Simulation summary

[vdW-DF2] C15 ZrCo2: spin magnetic moment of Zr = 0.07 Bohr magnetons, spin magnetic moment of Co = 0.30 Bohr magnetons
[r²SCANh] Zr2Co (space group I4/mcm): spin magnetic moment of Zr = 0.06 Bohr magnetons, spin magnetic moment of Co = 1.49 Bohr magnetons
[r2SCAN meta-GGA] C15b ZrNi5: spin magnetic moment of Zr = 0.11 Bohr magnetons, spin magnetic moment of Ni = 0.70 Bohr magnetons
[LAK] Zr3Al (space group Pm-3m): spin magnetic moment of Zr = 0.38 Bohr magnetons